- SrAl₂SnO₆ (space group R32): SevenNet-l3i5 (machine-learned potential) formation energy -2.43 eV per atom
- ScAg₂ (space group I4/mmm): PW91 (remark: without LO-TO splitting) highest zone-center phonon frequency 205 cm⁻¹